crystal & symmetry & case & theory & remark & result \\
\hline
monoclinic ZrO₂ & P2₁/c & Ru substituting for Zr, net magnetization 1 μB (q = -3), 0 μB (q = -4), metastable geometry for q = -3 & r2SCAN & one charge is never the lowest (negative U); a lower electronic state was found; the carrier changes its orbital on the way; one vibration describes it poorly; the host also self-traps holes; such barriers missed their lab check, and real ones can be far lower & Marcus barrier height for hole trapping at the defect with charge -4 0.96 eV \\
Th at the coincidence interface of Ir(111) with bcc Ta(110) & - & one solute atom per 0.77 nm², matched at 6:5 surface cells, rotated by 19.5°, Ta strained by 0.8% and -1.3% & r2SCAN & this method missed its lab check; an idealized interface, with no sites tried inside the Ta; the conductor would break within itself first & solute-induced change in the work of separation per solute atom in the Rice-Wang model, solute on the Ta side after fracture (negative = embrittling) -0.23 eV; areal change in interface separation energy caused by the solute, solute left on the Ta surface -0.05 J/m² \\
w-AlN:La with La at 8.33% of cation sites & - & (0001) film, ε_xx = ε_yy = -1%, single SQS cell (Al₄₄La₄N₄₈) & PBEsol & not checked against measurements & longitudinal wave velocity along the c axis at constant electric displacement 9.61 km s⁻¹ \\
pseudomorphic Mo/Os(0001) & - & - & RPBE & the same calculation in r2SCAN+rVV10 missed its lab check on wetting & differential formation energy per atom of monolayer 1, unstrained bulk metal reference (wetting if negative) 0.04 eV; layer-resolved formation energy per atom, ML 2, relative to unstrained bulk metal 0.33 eV; layer-resolved formation energy per atom, ML 3, relative to unstrained bulk metal 0.36 eV; formation energy of the first monolayer per unit area, from the bulk metal and the bare substrate 0.10 J/m²; first-layer binding energy per atom with respect to isolated gas-phase atoms (positive if bound) 5.61 eV; overlayer-to-subsurface energy difference per atom, E_sub − E_surf, for the first ML capped by one substrate layer -0.15 eV \\
Si₂₇C₁₈O₄₅H₅₄ supercell representing low-k OSG (SiCOH) with 2 terminal methyls per 3 Si & - & reaction Si-CH3 + H2 → Si-H + CH4 of one molecule with one Si-CH3 bond, a single typical 1.84 Å bond between the attacked Si (bound to 3 O, 1 C) and the leaving C (bound to 3 H, 1 Si, angles to the bond 110°, 110°, 111°) & rev-vdW-DF2 on r2SCAN+rVV10 geometries & not checked against measurements; the glass is a bond-switching model & E(pre-reaction complex) − E(empty glass) − E(free molecule) -0.14 eV \\
amorphous 1:1:2 indium-gallium-zinc oxide & - & O atom (bonded to 1 In and 3 Zn at 1.95 to 2.11 Å), no defects, quench #4 & r2SCAN with semicore states & such values missed their lab check; a learned potential made the glass & ¹⁷O C_Q -2.78 MHz \\
the reaction Ni(CH2CHCH2)(Cp)* → Ni(cyclo[CCHCHCHCH])(CH2CHCH2)* + H* on Al/Ni-terminated NiAl(110) precovered with 3.2 I per nm² & - & 0.94 nm² cell & harmonic transition-state theory on RPBE//rev-vdW-DF2 & the layer rearranges into a higher form than its reference, and a lower one may exist & log10 k_b (s⁻¹ per site, unit coverages) at 300 °C 8.8 \\
w-GaN:Sc with Sc at 16.7% of cation sites & - & (0001) thin film under +2% biaxial strain, one quasirandom Ga₄₀Sc₈N₄₈ supercell, monodomain state & LDA & not checked against measurements & stiffness coefficient C11 295 GPa; stiffness coefficient C12 121 GPa; stiffness coefficient C13 110 GPa; stiffness coefficient C33 268 GPa; stiffness coefficient C44 89 GPa \\
gas-phase DEA reaction SiCl₂(NH₂) + e⁻ → SiCl(NH₂) + Cl⁻ & - & - & r2SCAN-D4//ωB97X-D3(BJ) & not checked against measurements & thermochemical reaction threshold ΔE(0 K) -0.57 eV \\
F⁻-induced Si–H bond scission in the SiGe model cluster Si(GeH₃)F₂–H in water & - & 3 extra explicit H2O, [etchant] = 1 M, associative pathway & DLPNO-CCSD(T)/CBS//B3LYP-D4 plus ωB97M-V/SMD solvation & this method missed its lab check & G_rel of the reactant complex (RC) at 25 °C, with the infinitely separated reactants set to zero 50.7 kJ mol⁻¹; Gibbs free energy of the first intermediate (adduct) relative to the separated reactants at 25 °C -7.8 kJ mol⁻¹; Gibbs energy of the second transition state relative to the separated reactants (Si-O forms and Si-F breaks, 25 °C) 58.2 kJ/mol; G(INT2, adduct) − G(separated reactants) at 25 °C 33.2 kJ mol⁻¹; free energy of the Si–F bond-forming transition state TS3 relative to the isolated reactants at 25 °C 72.5 kJ mol⁻¹; Int3 adduct free energy vs. free reactants (25 °C) 22.0 kJ mol⁻¹ \\
amorphous SiO₂ (OH/Si = 1/6, modeled as Si₃₆O₇₅H₆) & - & reaction Si-OH + NH3 → Si-NH2 + H2O of one molecule with one Si-OH bond, at a 1.61 Å scissile bond chosen as representative, where the attacked silicon has 4 O ligands and the leaving oxygen binds 1 H and 1 Si at 119° to the bond & r2SCAN+rVV10 & this method missed its lab check on reaction energies; the glass is a bond-switching model & reaction energy E_rxn (w.r.t. the isolated molecule and bare glass, by-product outgassed, negative if downhill) 0.45 eV \\
cubic Mo & Im3̄m & isolated 0.67 nm thick (110) slab, 3-atomic-layer slab, ordered F adsorption on the top side at a coverage of 7.1 × 10¹⁴ atoms/cm², conduction along [001] at 300 K & r2SCAN & not checked against measurements & ballistic conductance per unit width for a Fermi level shift of -0.2 eV 10.6 G₀/nm; ballistic conductance per unit width for a Fermi level shift of -0.1 eV 9.37 G₀/nm; ballistic conductance per unit width for a Fermi level shift of +0.1 eV 9.16 G₀/nm; ballistic conductance per unit width for a Fermi level shift of +0.2 eV 10.2 G₀/nm \\